Simulation summary

- amorphous Si3N4 with 4.3×10¹⁴ cm⁻² NH2 and 4.3×10¹⁴ cm⁻² NH, (dimethylamino)trimethylsilane adsorbed, 1.16 nm² cell: r2SCAN+rVV10 (remark: one patch of a glass that a learned potential made; the slab has a lower form) Δμ_z of the cell on adsorption, with z along the outward normal and positive meaning positive end outward 0.12 e Å, zero-point energy (ZPE) contribution to the adsorption energy 0.05 eV, harmonic entropy change of adsorption, ΔS_ads(250 °C, 1 bar) -184 J/(mol K)
- methyl-terminated amorphous SiO2 with residual OH (2.8 Si-CH3 and 1.4 OH per nm²), a model of SiOCH, tetrakis(dimethylamido)hafnium adsorbed, 1.45 nm² cell: r2SCAN+rVV10 (remark: one patch of a glass that a learned potential made; the slab may have a lower form) Δμ_z of the cell on adsorption, with z along the outward normal and positive meaning positive end outward 0.34 e Å, zero-point energy (ZPE) contribution to the adsorption energy 0.16 eV, harmonic entropy change of adsorption, ΔS_ads(250 °C, 1 bar) -275 J/(mol K)
- bare Cu(111), benzaldehyde adsorbed, 0.88 nm² cell: r2SCAN+rVV10 Δμ_z of the cell on adsorption, with z along the outward normal and positive meaning positive end outward 0.49 e Å, Φ(with adsorbate) − Φ(without adsorbate) -0.99 eV, zero-point energy (ZPE) contribution to the adsorption energy -0.07 eV, harmonic entropy change of adsorption, ΔS_ads(250 °C, 1 bar) -187 J/(mol K)
- amorphous Al2O3 surface with OH groups at a density of 7.2 nm⁻², following the adsorption step Ru(PhEt)(Et-chd) + O-H* → O-Ru(PhEt)(Et-chd·H)*, H2 adsorbed, 1.11 nm² cell: r2SCAN+rVV10 (remark: one patch of a glass that a learned potential made; the slab has a lower form) Δμ_z of the cell on adsorption, with z along the outward normal and positive meaning positive end outward 0.00 e Å, zero-point energy (ZPE) contribution to the adsorption energy 0.05 eV, harmonic entropy change of adsorption, ΔS_ads(250 °C, 1 bar) -73 J/(mol K)
- clean (0001) surface of ruthenium, H2 adsorbed on a full inhibitor layer of butylphosphonic acid (bound by BuPO3H2 → PC4H10O3* + ½ H2; 5.7 per nm²), 1.57 nm² cell: r2SCAN+rVV10 (remark: includes a rearrangement of the surface) Δμ_z of the cell on adsorption, with z along the outward normal and positive meaning positive end outward -0.11 e Å, Φ(with adsorbate) − Φ(without adsorbate) 0.14 eV, zero-point energy (ZPE) contribution to the adsorption energy 0.14 eV, harmonic entropy change of adsorption, ΔS_ads(250 °C, 1 bar) -120 J/(mol K)
- clean (110) surface of tungsten, tricarbonyl(1,3-cyclohexadiene)ruthenium adsorbed, 1.13 nm² cell: r2SCAN+rVV10 Δμ_z of the cell on adsorption, with z along the outward normal and positive meaning positive end outward 0.55 e Å, Φ(with adsorbate) − Φ(without adsorbate) -0.88 eV, zero-point energy (ZPE) contribution to the adsorption energy -0.07 eV, harmonic entropy change of adsorption, ΔS_ads(250 °C, 1 bar) -263 J/(mol K)
- a-Ta2O5 with an OH site density of 4.7 sites/nm², acetylacetone (enol) adsorbed, 1.27 nm² cell: r2SCAN+rVV10 (remark: one patch of a glass that a learned potential made; the slab has a lower form) Δμ_z of the cell on adsorption, with z along the outward normal and positive meaning positive end outward 0.07 e Å, zero-point energy (ZPE) contribution to the adsorption energy 0.07 eV, harmonic entropy change of adsorption, ΔS_ads(250 °C, 1 bar) -208 J/(mol K)
- bare TiN(100) slab, MoF6 adsorbed, 1.16 nm² cell: r2SCAN+rVV10 (remark: a structure isn't fully relaxed) Δμ_z of the cell on adsorption, with z along the outward normal and positive meaning positive end outward -1.52 e Å, Φ(with adsorbate) − Φ(without adsorbate) 2.33 eV, zero-point energy (ZPE) contribution to the adsorption energy 0.03 eV, harmonic entropy change of adsorption, ΔS_ads(250 °C, 1 bar) -194 J/(mol K)
- a-HfO2 with an OH site density of 6.7 sites/nm², trimethylgallium adsorbed, 1.19 nm² cell: r2SCAN+rVV10 (remark: one patch of a glass that a learned potential made) Δμ_z of the cell on adsorption, with z along the outward normal and positive meaning positive end outward -0.41 e Å, zero-point energy (ZPE) contribution to the adsorption energy 0.06 eV, harmonic entropy change of adsorption, ΔS_ads(250 °C, 1 bar) -190 J/(mol K)